| Crystal | Symmetry | Case | Theory | Remark | Result | experiment |
|---|---|---|---|---|---|---|
| Ti3MoSi4 | Pm, No. 6 | uniaxial [010] strain of +1% | DFT (PBE) | - | maximum distance from Mo to its first-shell neighbors 2.698 Å; avg. transverse strain εT -0.339 % | - |
| Li2Cr3TeO8 | R-3m | +1.5% biaxial strain in the (10-10) plane | DFT (PBEsol) | - | volume per atom 11 Å³/atom | - |
| boron nitride | F-43m, No. 216 | uniaxial [111] strain of -3% | DFT (PBEsol) | - | length of lattice vector a 3.575 Å; calculated density 3.610 g/cc; mean NN distance 1.521 Å; shortest bond length from B to its first coordination sphere 1.521 Å; maximum distance from B to its first-shell neighbors 1.557 Å; avg. transverse strain εT 0.259 % | unstrained BN (cubic, zincblende, F-43m): density 3.48 g/cm³ (theoretical density); unstrained BN (zincblende, F-43m): a = 3.62 Å (298 K) |
| GeSb2SeTe3 | R3m, No. 160 | uniaxial [0001] strain of -2.4% | PET-MAD-S 1.6 (machine-learned potential) | - | volume per atom 28 Å³/atom | - |
| 2H-tungsten(IV) sulfide | P63/mmc, No. 194 | - | B3PW91 | - | calculated band gap 2.0 eV | band gap 1.35 eV (layer-type) |
| Zn5S3Se2 | R3m | -1% uniaxial strain along [1-100] | DFT (PBE) | - | avg. transverse strain εT 0.284 % | - |
| In3GaN4 | P1, No. 1 | ordered Cm structure with 42% unlike-atom pairs | HSE06 hybrid DFT | - | calculated band gap 1.0 eV | - |
| Ti2Pt2SiGe | P-4m2, No. 115 | uniaxial [100] strain of -2.4% | DFT (PBE) | - | calculated band gap 0.8 eV | - |
| Sn3GeSi2N8 | Pm, No. 6 | ε_biax = +0.75% in the (100) plane | r2SCAN meta-GGA | - | effective mass of electrons 0.26 mₑ | - |
| WSi2C3 | P3m1, No. 156 | - | TPSS | - | average DOS within approximately ±0.2 eV of the Fermi level 0.277 states/eV per atom | - |
| MgZnSn2O6 | R3, No. 146 | at 6 GPa | HSE06@PBE | - | calculated smallest direct gap 4.151 eV | - |
| Ni3Cu3Sn2 | R-3m, No. 166 | at 5 GPa | DFT (PBEsol) | - | volume per atom 13 Å³/atom | - |
| Hf2TiN3 | Immm, No. 71 | ε_biax = +3% in the (010) plane | DFT (PBEsol) | - | length of lattice vector a 3.219 Å; b 4.361 Å; cell length c 9.634 Å; calculated density 10.97 g/cc; mean NN distance 2.181 Å; maximum distance from Ti to its first-shell neighbors 2.284 Å | - |
| ThBi | Pm-3m | - | r2SCAN meta-GGA | - | volume per atom 31 Å³/atom | - |
| TaNbN2 | P-6m2, No. 187 | - | RPBE | - | average DOS within approximately ±0.2 eV of the Fermi level 0.061 states/eV per atom | - |
| RuNi2Si6 | P-3m1, No. 164 | ε_biax = +0.8% in the (0001) plane | DFT (PBEsol) | - | out-of-plane strain normal to (0001) -0.571 % | - |
| MgHg2S2Se | P3m1, No. 156 | - | DFT (PBE) | - | calculated density 5.851 g/cc; mean NN distance 2.550 Å; length of lattice vector a 4.252 Å; cell length c 10.30 Å; average nearest-neighbor distance at the 4-coordinate Hg site 2.614 Å | - |
| Au3Cu5Sn8 | Pm, No. 6 | - | r2SCAN meta-GGA | doubtful: it includes the strain energy of another functional's geometry | formation energy per atom 0.0 eV atom⁻¹ | - |
| Cr4ZnSiC2 | P-6m2, No. 187 | - | DFT (PBEsol) | - | average DOS within approximately ±0.2 eV of the Fermi level 0.682 states/eV per atom | - |
| AgGaOTe | R3m, No. 160 | - | DFT (PBE) | doubtful: it includes the strain energy of another functional's geometry | formation energy per atom -0.3 eV atom⁻¹ | - |
| germanium carbide | P63/mmc, No. 194 | at 1.5 GPa | MACE-MPA-0+D3(BJ) (machine-learned potential) | - | volume per atom 15 Å³/atom | - |
| In5P2As2Sb | Imm2 | -3% biaxial strain in the (001) plane | GFN1-xTB (tight binding) | - | volume per atom 28 Å³/atom | - |
| Cd2SO4 | P2/c | - | DFT (PBE) | - | calculated smallest direct gap 2.447 eV | - |
| lanthanum oxytelluride | I4/mmm, No. 139 | in the unit cell of Gd2O2Te | DFT (PBEsol) | without LO-TO splitting | highest phonon wavenumber at q = 0 (without LO–TO splitting) 479 cm⁻¹ | - |